First-principles data

Crystal  Symmetry  System  Method  Remark  Result
In2GaAs3  Imm2  -  SevenNet-l3i5 (machine-learned potential)  -  volume 28 Å³/atom
Ba6 Li1 N2 Na1  P$\bar{6}$m2, #187  -  PBE  -  density of states within about 0.4 eV of the Fermi level 0.785 states/eV per atom
Hg1 Mn2 S3(100) surface  Imm2, #44  t$_{film}$ = 8.1 Å  revPBE  -  electron affinity 4.1 eV
Au1 Zr2(101) surface  I4/mmm, #139  t$_{film}$ = 6.3 Å  MACE-MPA-0 (machine-learned potential)  -  surface energy 1.7 J/m2
Si6 Sr1  Cmcm, #63  -  LAK  -  density of states within about 0.4 eV of the Fermi level 0.213 states/eV per atom
rhombohedral BiAlO3  R3c  Sn substituting for Bi, 1 in 8  LDA  -  net spin moment of the cell 1 μB; largest spin moment on one atom 0.530 μB
K2Hg2BiSb  P-6m2  neutral Bi vacancy, 24-atom cell, from the pure elements  PBEsol  -  formation energy 1.0 eV
chalcopyrite CdGeP$_{2}$(110) surface  I$\bar{4}$2d, #122  t$_{film}$ = 8.1 Å  HSE06@PBE  -  ionization energy 5.8 eV
Co2 P1(001) surface  Pnma, #62  t$_{film}$ = 9.8 Å  PET-OMat-S (machine-learned potential)  -  surface energy 1.8 J/m2
Br1 Rb1  -  (001) slab, approximately 10 Å thick  PBEsol  -  calculated band gap 4.3 eV
Hf1 O4 Ti1(010) surface  P2$_{1}$/m, #11  t$_{film}$ = 3.6 Å  PBE  doubtful: the cells may differ in a second way, such as a distortion that only some of them made, so their differences needn't come from the stated change  ionization energy 7.8 eV
Pb6 S1 Se3 Te2  P3m1, #156  Pb-site In (site 6 of 6), site fraction 1/18  PBE0  doubtful: the moment doesn't fit the electron count, so bands are partly filled on this k-mesh  calculated widest gap near the Fermi level 0.491 eV; calculated gap between filled and empty levels 0.000 eV; net spin moment of the cell 0.500 μB; largest spin moment on one atom 0.141 μB
W2AlSi3  P4mm  (110) surface, 9.1 Å film  PET-OMAD-S (machine-learned potential)  -  surface energy 2.4 J/m2
Ag3 Cu1 I4  P$\bar{4}$3m, #215  -  PBE  doubtful  static dielectric constant 8
Al3 Cu2  -  (0001) slab, approximately 10 Å thick  PW91  -  density of states within about 0.2 eV of the Fermi level 0.378 states/eV per atom
Fe2 O6 Ru1 Sc1  R3, #146  neutral Fe monovacancy (3-fold site), 40-atom host supercell  r2SCAN  -  density of states within about 0.4 eV of the Fermi level 0.259 states/eV per atom; spin polarisation near the Fermi level -73.75 %; net spin moment of the cell 2 μB; largest spin moment on one atom 3.754 μB
half-Heusler LiCdAs  F-43m  (110) surface, 4.5 Å film  HSE06  -  calculated band gap 1.7 eV
Bi1 Sb1 Se2 Te1  R3m, #160  Te-site I, site fraction 1/7  r2SCAN+D3(BJ)  -  lattice constant a 4.208 Å; lattice constant c 29.58 Å; mean distance from the doped site to its 6 nearest neighbours 3.339 Å; change in volume per atom 1.329 %
As1 Na3 Se4  P$\bar{4}$2$_{1}$c, #114  -  PBE  -  elastic Debye temperature 158.4 K
ScInAl2N4  Imma  (110) surface, 10.8 Å film  PBEsol  -  surface energy 1.1 J/m2
O5 Ta2(010) surface  Cmmm, #65  t$_{film}$ = 12.9 Å  MACE-MPA-0 (machine-learned potential)  -  surface energy 0.7 J/m2
O4 Si1 Sn1  I4$_{1}$/amd, #141  neutral Si monovacancy, 36 atoms per supercell, pure elements as reference  PBE  -  formation energy 14.0 eV
orthorhombic TiNiSi(100) surface  Pnma, #62  t$_{film}$ = 6.2 Å  PBE  -  density of states within about 0.2 eV of the Fermi level 0.826 states/eV per atom
MgCdZn2O4  Amm2  (010) surface, 3.9 Å film  PBEsol  -  surface energy 2.6 J/m2
corundum-type Ga$_{2}$O$_{3}$  -  neutral interstitial Li, 40-atom host supercell  LDA  -  largest shift of a host atom 0.275 Å
KBiS2  R-3m  (11-20) surface, 6.1 Å film  r2SCAN+rVV10  doubtful: it includes the strain energy of another functional's geometry  surface energy 0.7 J/m2
PbSiGe2  R3m  -  PET-OMat-S (machine-learned potential)  -  elastic constant C44 21.98 GPa
Al1 O3 Sc1  R$\bar{3}$, #148  -  HSEsol  -  calculated widest gap near the Fermi level 6.432 eV; calculated gap between filled and empty levels 6.432 eV
S2 Se2 Sn1 Ti1  Pm, #6  two-dimensional crystal, 1 monolayer  PBE+D3(BJ)  -  mean distance to the nearest neighbour 2.506 Å; height between the outermost atoms 3.042 Å; lattice constant a 3.535 Å; lattice constant b 6.447 Å
Cu1 H2 Li1(110) surface  I$\bar{4}$2d, #122  t$_{film}$ = 6.0 Å  PBE  -  distance between the film's outermost nuclei 5.012 Å; shortest distance between two atoms 1.595 Å
In6PAs5  Pm  -  revPBE+D3(BJ)  -  calculated gap between filled and empty levels 0.000 eV
V1 W1(010) surface  Cmmm, #65  t$_{film}$ = 11.0 Å  SevenNet-0 (machine-learned potential)  -  surface energy 3.7 J/m2